Computed values

Task: estimate the r2SCAN+rVV10 result for RbLiSnF6(10-10) (P-31c).
Answer: semi-local DFT electron affinity (EA) 2.58 eV and ionisation potential from a semi-local functional 9.12 eV

Task: estimate the r2SCAN+rVV10 result for Bi2Ga4S9(101) (P21/m) (remark: about 1.6 eV more on a face of like energy).
Answer: semi-local DFT electron affinity (EA) 3.44 eV and ionisation potential from a semi-local functional 5.09 eV

Task: estimate the DFT (r2SCAN) result for the (010) surface of BeGeN2 (Pna21).
Answer: semi-local DFT electron affinity (EA) 2.34 eV and ionisation potential from a semi-local functional 6.42 eV

Q: What does r2SCAN+rVV10 give for the (0001) surface of BaSn2Br6 (P-31m)?
A: The semi-local DFT electron affinity (EA) is 2.40 eV and the ionisation potential from a semi-local functional is 5.26 eV.

Q: What does r2SCAN+rVV10 give for In2Ti2O7(110) (C2/m) (remark: about 0.6 eV less on a face of like energy)?
A: The semi-local DFT electron affinity (EA) is 4.00 eV and the ionisation potential from a semi-local functional is 7.81 eV.

Task: estimate the r2SCAN+rVV10 result for wurtz-stannite Li2CdGeO4(010).
Answer: semi-local DFT electron affinity (EA) 3.54 eV and ionisation potential from a semi-local functional 6.59 eV

Task: estimate the r2SCAN+rVV10 result for CsKSn2O3(0001) (R-3m) (remark: the crystal distorts in a learned potential).
Answer: semi-local DFT electron affinity (EA) 1.24 eV and ionisation potential from a semi-local functional 2.47 eV

Q: What does r2SCAN+rVV10 give for ZnSc2Se4(100) (Fd-3m)?
A: The semi-local DFT electron affinity (EA) is 5.43 eV and the ionisation potential from a semi-local functional is 5.90 eV.